Simulation summary

| formula | symmetry | case | method | result | experimental value |
|---|---|---|---|---|---|
| PtPbTe3 | P21/m | no spin | r²SCAN+rVV10 | energy of formation -0.27 eV per atom | - |
| AuB26N27 | Cm | - | r²SCAN+rVV10 | bulk modulus 130 GPa | - |
| AlMg2Tm3 | P-3m1 | - | r²SCAN | energy of formation -0.22 eV per atom | - |
| CsCl-type YSb | - | - | r²SCAN+rVV10 | energy of formation -0.97 eV per atom | YSb (NaCl type, Fm-3m): formation enthalpy = -1.08 eV/atom |
| Ti4CH3 | R-3m | - | r²SCAN | shear modulus 65 GPa; Young's modulus 173 GPa | - |
| CdAl2 | P-3m1 | - | r²SCAN, harmonic | lowest optical phonon at Γ (negative if imaginary) by r2SCAN 65 cm⁻¹; highest phonon at Γ without the LO shift by r2SCAN 285 cm⁻¹; lowest phonon among the waves that double the cell (negative if imaginary) by r2SCAN 34 cm⁻¹; most imaginary phonon (negative, or 0 if there is none) by r2SCAN 0 cm⁻¹; top of the phonon spectrum by r2SCAN 288 cm⁻¹; mean phonon frequency by r2SCAN 159 cm⁻¹ | - |
| sinoite (Si2ON2) | - | - | r²SCAN | density 2.80 g/cm³; energy above competing phases -26 meV/atom; cohesive energy 6.18 eV/atom | density = 2.8 g/cm³ (theoretical (fully dense) density) |
| Y3Cu7Si4 | C2/m | - | r²SCAN | density 6.29 g/cm³; energy above competing phases 42 meV/atom; cohesive energy 4.67 eV/atom; states at Fermi level 0.29 per eV per atom | - |
| Heusler MnRh2Ge | Fm-3m | - | r²SCAN | volume 13.8 Å³ per atom | - |
| V2Hf3Ge3 | P63/mcm | - | r²SCAN+rVV10 | bulk modulus 146 GPa | - |
| Cu5Pd4 | I4/mmm | - | r²SCAN | shear modulus 48 GPa; Young's modulus 130 GPa | - |
| Ba3Ge2B6O16 | P-1 | (121) surface | r²SCAN | surface energy 0.74 J/m² | - |